Relaxed structures from a DFT study of interstitial H near the interface of monoclinic ZrO2(001) on amorphous SiO2

They can include metastable forms and reference structures, such as a clean host or a free molecule. Learned potentials proposed many of the starting structures, and made any amorphous part.

A periodic cell (HO356Si78Zr100, net moment 1 μB), relaxed in HSE06:
535
Lattice="11.6852 11.6515 0 -11.4247 11.6515 0 0 0 26.6745" pbc="T T T"
O -0.943 1.849 0.15
O 0.55 4.126 0.094
O 2.897 8.716 0.128
O -3.531 8.907 0.124
O 8.023 8.907 0.125
O -8.059 11.429 0.108
O 3.495 11.428 0.107
O -0.813 13.5 0.149
O 0.679 15.778 0.094
O 3.029 20.368 0.131
O 1.188 6.815 0.238
O 1.319 18.467 0.24
O -5.184 15.842 0.358
O 6.37 15.842 0.355
O 0.6 9.39 0.531
O -8.615 13.959 0.545
O 2.939 13.959 0.543
O 0.731 21.042 0.535
O -1.82 5.358 0.559
O -1.69 17.009 0.56
Zr -5.791 11.495 0.68
Zr 5.764 11.496 0.68
O -3.905 11.934 0.653
O 7.651 11.933 0.654
O -6.087 7.094 0.824
O 5.468 7.094 0.825
Zr 3.547 6.833 1.02
Zr -1.464 9.084 1.005
Zr 3.678 18.484 1.021
Zr -1.334 20.735 1.007
Zr 0.812 2.258 1.276
Zr -3.715 4.522 1.285
Zr 0.942 13.909 1.275
Zr -3.584 16.173 1.287
Zr -2.223 12.45 1.439
Zr 9.332 12.45 1.439
Zr -6.637 14.875 1.43
Zr 4.918 14.874 1.427
Zr 0.143 5.644 1.621
Zr -9.114 10.193 1.586
Zr 2.44 10.192 1.584
Zr 0.273 17.295 1.621
Zr -4.683 8.058 1.696
Zr 6.872 8.057 1.697
O 3.679 4.933 1.807
O -10.204 11.981 1.821
O 1.35 11.981 1.82
O 3.81 16.584 1.806
O -5.633 9.822 1.913
O 5.922 9.821 1.913
O -3.031 14.365 1.856
O 8.523 14.365 1.854
O -0.815 7.424 2.05
O -0.685 19.075 2.052
O -1.353 10.794 2.435
O 10.203 10.794 2.436
O -5.915 13.129 2.396
O 5.64 13.129 2.393
O -3.754 6.225 2.493
O -3.624 17.876 2.496
O 0.918 3.825 2.585
O -8.241 8.456 2.612
O 3.314 8.456 2.611
O 1.047 15.476 2.585
O -2.853 8.737 2.749
O -0.627 1.763 2.787
O 1.744 6.329 2.836
O 8.703 8.737 2.75
O -7.653 11.056 2.822
O 3.901 11.055 2.821
O -0.497 13.414 2.786
O 1.874 17.98 2.836
O -5.055 15.698 2.876
O 6.499 15.698 2.873
O -1.136 5.173 3.264
O 1.261 9.828 3.298
O -3.225 12.222 3.318
O 8.331 12.222 3.319
O -7.862 14.53 3.267
O 3.692 14.529 3.264
O -1.007 16.823 3.265
O 1.391 21.48 3.3
O -5.615 7.657 3.529
O 5.94 7.657 3.531
Zr 2.659 4.66 3.745
Zr -11.197 11.664 3.703
Zr 0.358 11.664 3.701
Zr -4.211 13.971 3.741
Zr 7.344 13.972 3.739
Zr 2.789 16.311 3.744
Zr -1.972 7.041 3.752
Zr -6.665 9.439 3.787
Zr 4.889 9.439 3.787
Zr -1.842 18.691 3.754
Zr -2.809 10.4 4.124
Zr 8.746 10.4 4.125
Zr -7.416 12.724 4.057
Zr 4.139 12.724 4.055
Zr -0.603 3.396 4.196
Zr -5.179 5.751 4.204
Zr 1.795 8.016 4.163
Zr -0.473 15.047 4.196
Zr -5.049 17.402 4.207
Zr 1.925 19.667 4.164
O 4.374 5.43 4.523
O -4.829 10.115 4.501
O 6.726 10.115 4.5
O -9.464 12.444 4.456
O 2.091 12.444 4.454
O 4.504 17.081 4.522
O -2.614 3.064 4.552
O -0.222 7.615 4.609
O -2.484 14.714 4.555
O -0.092 19.265 4.611
O 1.31 3.678 5.144
O -0.931 10.66 5.077
O 10.625 10.66 5.078
O -5.526 12.994 5.068
O 6.029 12.994 5.065
O 1.44 15.33 5.144
O -3.279 5.993 5.152
O -7.888 8.333 5.197
O 3.668 8.332 5.197
O -3.148 17.643 5.156
O -0.293 1.483 5.388
O -2.502 8.452 5.416
O -7.115 10.809 5.391
O 4.44 10.809 5.39
O -0.163 13.134 5.386
O -4.745 15.459 5.437
O 6.809 15.46 5.433
O -2.372 20.102 5.418
O 2.105 6.125 5.451
O 2.236 17.776 5.452
O 1.377 9.061 5.949
O -7.802 13.729 5.94
O 3.752 13.731 5.936
O 1.507 20.712 5.95
O -0.974 4.436 5.996
O -3.203 11.413 5.957
O 8.352 11.411 5.958
O -0.844 16.087 5.997
O -5.548 6.661 6.088
O 6.008 6.658 6.093
Zr 1.613 1.75 6.337
Zr 6.347 11.049 6.341
Zr -5.208 11.05 6.341
Zr 1.744 13.401 6.335
Zr -3.001 4.091 6.396
Zr 3.968 6.409 6.426
Zr -0.603 8.686 6.393
Zr -2.871 15.741 6.399
Zr 4.098 18.061 6.425
Zr -0.473 20.336 6.394
Zr -1.442 12.076 6.744
Zr 10.113 12.077 6.744
Zr 5.488 14.428 6.748
Zr 0.782 5.108 6.825
Zr -3.79 7.411 6.826
Zr -8.419 9.739 6.783
Zr 3.139 9.738 6.783
Zr -6.067 14.428 6.751
Zr 0.912 16.759 6.825
Zr -3.659 19.061 6.83
O -4.763 9.203 7.149
O 6.791 9.201 7.148
O -9.383 11.543 7.088
O 2.175 11.543 7.086
O 4.414 4.577 7.189
O -2.364 13.915 7.187
O 9.19 13.916 7.183
O 4.547 16.23 7.19
O -0.132 6.915 7.284
O -0.001 18.566 7.286
O -0.598 10.374 7.676
O -5.181 12.721 7.694
O 6.374 12.722 7.689
O -0.468 22.025 7.678
O 1.654 3.395 7.756
O -2.924 5.716 7.809
O -7.529 8.035 7.806
O 4.028 8.035 7.807
O 1.784 15.047 7.755
O -2.793 17.364 7.814
O 0.119 1.292 8.004
O -6.712 10.6 7.978
O 4.844 10.6 7.978
O 0.25 12.944 8.001
O -4.331 15.302 8.042
O 7.225 15.304 8.037
O 2.483 5.961 8.083
O -2.107 8.255 8.086
O 2.614 17.612 8.082
O -1.977 19.905 8.087
O 2.018 9.38 8.541
O 2.146 21.031 8.542
O -2.543 11.738 8.553
O 9.016 11.742 8.554
O -7.122 14.106 8.578
O 4.434 14.107 8.574
O -0.319 4.748 8.665
O -4.843 7.095 8.725
O 6.717 7.096 8.733
O -0.192 16.398 8.664
Zr -10.452 11.208 8.933
Zr 1.107 11.21 8.929
Zr 3.349 4.245 9.023
Zr -5.833 8.884 8.991
Zr 5.726 8.886 8.995
Zr -3.444 13.545 8.952
Zr 8.111 13.548 8.95
Zr 3.482 15.898 9.023
Zr -1.234 6.572 9.127
Zr -1.106 18.222 9.128
Zr -6.689 12.262 9.321
Zr 4.868 12.263 9.319
Zr 0.157 2.927 9.42
Zr -2.103 9.927 9.389
Zr 9.451 9.93 9.386
Zr 0.288 14.578 9.418
Zr -4.396 5.258 9.472
Zr 2.514 7.627 9.49
Zr -4.269 16.906 9.479
Zr 2.642 19.276 9.489
O -8.696 11.903 9.712
O 2.862 11.902 9.712
O -4.094 9.604 9.781
O 7.461 9.619 9.774
O -1.838 2.449 9.933
O -1.707 14.094 9.935
O -6.282 16.582 9.912
O 5.277 16.581 9.917
O 0.539 7.167 9.967
O 0.669 18.813 9.97
O -0.226 10.229 10.234
O -0.098 21.878 10.24
O -4.798 12.51 10.293
O 6.755 12.518 10.285
O 2.152 14.865 10.349
O 2.023 3.208 10.352
O -2.539 5.425 10.443
O -7.114 7.811 10.428
O 4.444 7.809 10.432
O -2.41 17.077 10.454
O 0.475 0.992 10.617
O -6.359 10.306 10.564
O 5.2 10.308 10.568
O 0.61 12.646 10.608
O -4.018 14.965 10.578
O 7.537 14.974 10.571
O 2.865 5.636 10.678
O 2.997 17.291 10.678
O -1.77 7.963 10.796
O -1.642 19.611 10.797
O 2.125 8.921 11.146
O -7.076 13.285 11.108
O 4.476 13.295 11.102
O 2.252 20.57 11.145
O -2.519 11.047 11.182
O 9.034 11.048 11.179
O -0.221 3.912 11.3
O -0.093 15.562 11.298
Zr -2.271 3.664 11.64
O -4.803 6.191 11.585
Zr -9.088 12.864 11.584
Zr 2.47 12.864 11.583
Zr -2.139 15.304 11.643
O -4.675 17.813 11.581
Zr 4.746 5.968 11.677
Zr -4.432 10.541 11.661
Zr 7.127 10.542 11.67
Zr 4.88 17.624 11.678
Zr 0.115 8.32 11.764
Zr -5.253 13.874 11.83
Zr 6.295 13.892 11.819
Zr 0.243 19.967 11.765
Zr -7.685 9.544 11.933
Zr 3.876 9.543 11.936
Zr -0.723 11.631 11.884
Zr 10.827 11.628 11.895
Zr 1.566 4.629 12.076
Zr 1.696 16.283 12.072
O -3.955 8.839 12.435
O 7.552 8.793 12.387
O -8.514 11.23 12.379
O 3.051 11.232 12.379
Zr -2.949 18.731 12.447
Zr -3.078 7.102 12.463
O -6.393 15.525 12.544
O 5.16 15.533 12.549
O 1.474 6.935 12.608
O 1.604 18.591 12.617
O -0.473 9.917 12.735
O -0.341 21.562 12.743
O 2.566 2.912 12.906
O -4.181 12.341 12.93
O 7.344 12.381 12.909
O -1.736 13.302 12.882
O 9.809 13.301 12.879
O 2.692 14.57 12.901
O -7.539 7.784 13.042
O 4.013 7.782 13.046
O -2.121 4.985 13.144
O -6.06 10.612 13.133
O 5.499 10.613 13.139
O -3.757 14.743 13.088
O 7.802 14.764 13.081
O -10.751 12.266 13.235
O 0.812 12.271 13.221
O -1.996 16.622 13.151
O -0.859 18.76 13.246
O 3.305 5.452 13.316
O -0.985 7.122 13.252
O 3.437 17.106 13.314
Si 2.728 6.943 13.624
O -6.629 13.258 13.649
O 4.908 13.261 13.648
Si -7.397 14.766 13.592
Si 4.151 14.773 13.593
Si 2.864 18.595 13.625
O 0.474 4.832 13.684
Si -3.139 13.371 13.701
Si 8.404 13.385 13.692
O 0.605 16.479 13.68
H 8.627 10.476 13.84
Si -0.881 5.627 13.988
Si -0.753 17.268 13.987
O 1.586 9.878 14.31
Si -6.372 11.713 14.276
Si 5.171 11.718 14.274
O 1.725 21.524 14.319
O -3.396 7.01 14.449
O -3.265 18.662 14.441
Si -10.733 11.332 14.541
Si 0.816 11.339 14.529
O 2.3 7.461 15.101
O 10.882 11.046 15.148
O -0.688 11.065 15.12
O -7.625 11.169 15.095
O 3.924 11.163 15.096
O -7.481 15.212 15.097
O 4.067 15.22 15.098
O 2.452 19.11 15.107
O -3.226 13.349 15.325
O 8.317 13.358 15.316
O -5.283 11.905 15.439
O 6.263 11.913 15.436
O -1.046 5.405 15.587
Si 1.632 8.858 15.584
O -0.913 17.043 15.587
Si 1.785 20.506 15.594
O 9.104 9.12 15.704
O -2.48 9.153 15.681
O -9.922 11.999 15.795
O 1.625 12.002 15.787
Si -3.224 7.709 15.878
Si -3.092 19.338 15.88
O 0.1 8.726 16.063
Si -1.094 9.838 16.109
O 0.259 20.364 16.086
Si -0.939 21.467 16.135
Si -8.623 11.193 16.345
Si 2.919 11.19 16.34
Si -4.53 13.04 16.291
Si 7.017 13.046 16.287
O -4.674 7.906 16.541
O 6.885 7.907 16.537
O -5.428 14.386 16.52
O 6.118 14.39 16.522
Si -6.82 15.24 16.556
Si 4.725 15.241 16.558
O -9.016 9.65 16.705
O 2.515 9.649 16.7
O 4.759 5.156 16.897
O 4.878 16.807 16.905
Si -1.184 5.861 17.129
O -2.411 6.905 17.054
Si -1.059 17.487 17.131
O -2.299 18.516 17.056
O -7.924 14.595 17.533
O 3.619 14.59 17.529
O 0.188 6.569 17.611
O -1.206 10.42 17.594
O 10.359 10.395 17.618
O -7.996 11.948 17.612
O 3.545 11.942 17.61
O 0.305 18.207 17.617
O -6.908 7.733 17.721
O 4.651 7.733 17.717
O -4.203 12.405 17.74
O 7.35 12.407 17.733
Si -5.408 8.36 17.887
Si 6.151 8.36 17.884
Si 4.229 6.191 18.03
O -5.19 9.952 17.986
O 6.372 9.951 17.983
Si 4.352 17.845 18.037
O -1.421 4.695 18.273
O 2.649 6.086 18.262
O -1.288 16.321 18.275
O 2.771 17.746 18.269
Si -8.345 13.318 18.409
Si 3.201 13.313 18.407
O 1.51 1.665 18.752
Si -4.474 11.168 18.78
Si 7.08 11.173 18.776
O 1.632 13.313 18.754
Si 1.197 6.434 18.858
Si 1.316 18.083 18.863
Si -1.417 10.707 19.155
Si 10.137 10.711 19.171
O -4.862 7.743 19.296
O 6.696 7.742 19.294
O 5.008 5.717 19.36
O -3.022 10.802 19.421
O 8.532 10.815 19.424
O 5.131 17.372 19.367
O -0.635 12.065 19.529
O 10.923 12.073 19.524
O 1.263 7.806 19.688
O -7.425 13.377 19.718
O 4.124 13.374 19.713
O 1.369 19.46 19.686
Si -0.749 4.409 19.754
O 0.628 5.264 19.819
Si -0.619 16.051 19.76
O 0.756 16.91 19.824
Si 0.392 1.475 19.913
O -5.542 11.512 19.942
O 6.008 11.513 19.936
Si 0.52 13.12 19.918
O -0.735 9.522 20.029
O -0.38 2.875 20.054
O -0.252 14.519 20.071
O -0.615 21.186 20.064
Si -5.377 6.479 20.158
Si 6.18 6.478 20.155
O -4.141 5.486 20.397
O -4.009 17.137 20.398
O -9.732 10.2 20.52
O 1.826 10.201 20.517
Si 0.709 9.016 20.574
Si 0.833 20.669 20.584
Si -6.585 12.453 20.732
Si 4.967 12.455 20.728
O -1.725 4.843 20.973
O -1.595 16.494 20.975
O -10.236 12.637 21.259
O 1.32 12.633 21.263
Si -3.186 5.019 21.611
O -6.037 6.873 21.593
O 5.516 6.871 21.589
Si -9.336 11.321 21.637
Si 2.222 11.319 21.638
O -7.733 11.642 21.582
O 3.824 11.642 21.582
O -5.612 13.415 21.576
O 5.942 13.419 21.567
Si -3.055 16.67 21.613
O 0.554 8.578 22.131
O -6.16 15.908 22.099
O 5.394 15.909 22.099
O 0.693 20.223 22.14
O -3.653 15.256 22.203
O 7.902 15.255 22.2
Si -5.161 14.683 22.444
Si 6.393 14.683 22.441
Si 5.091 5.759 22.686
Si 5.221 17.411 22.688
O -3.197 6.196 22.75
O -3.066 17.848 22.751
O -9.797 10.692 23.082
O 1.762 10.687 23.081
O 3.601 5.882 23.237
O 3.731 17.534 23.238
Si 0.781 9.426 23.489
Si 0.913 21.079 23.494
O -5.479 5.909 23.961
O -0.64 9.93 24.047
O -5.346 14.147 23.97
O 6.207 14.144 23.965
O -5.348 17.562 23.958
O -0.51 21.579 24.049
Si -4.066 6.654 24.058
Si -3.936 18.307 24.058
O -4.314 8.228 24.314
O 7.241 8.229 24.315
O -1.191 12.364 24.441
O 10.365 12.363 24.442
O -0.204 3.006 24.521
O 1.74 4.703 24.46
O -0.074 14.658 24.521
O 1.869 16.355 24.46
O -3.151 10.48 24.567
O 8.404 10.48 24.568
Si 3.249 5.202 24.672
O 1.363 8.494 24.676
O -7.866 13.113 24.68
O 3.687 13.112 24.678
Si 3.379 16.853 24.673
O 1.497 20.149 24.68
O -0.729 5.534 24.853
Si -1.632 10.864 24.891
Si 9.924 10.863 24.892
O -0.6 17.186 24.853
Si -6.587 14.107 24.985
Si 4.967 14.105 24.982
O -7.24 15.573 25.034
O 4.314 15.572 25.032
Si 0.355 4.387 25.16
Si 0.485 16.039 25.16
Si -0.347 1.627 25.306
Si -0.217 13.278 25.305
O -3.299 6.077 25.366
Si -4.164 9.479 25.355
Si 7.391 9.479 25.356
O -3.169 17.729 25.366
O 3.466 6.233 25.842
O -5.493 10.278 25.777
O 6.062 10.278 25.777
O -10.27 12.733 25.754
O 1.284 12.732 25.753
O 3.596 17.883 25.843
Si -1.765 6.257 25.858
Si -1.635 17.908 25.859
O -1.321 7.769 26.098
Si -8.636 12.76 26.067
Si 2.918 12.759 26.066
O -1.191 19.42 26.1
Si 1.399 8.297 26.277
Si 1.531 19.949 26.28
O -6.156 13.51 26.446
O 5.399 13.509 26.443
O -1.496 10.848 26.51
O 10.059 10.848 26.511
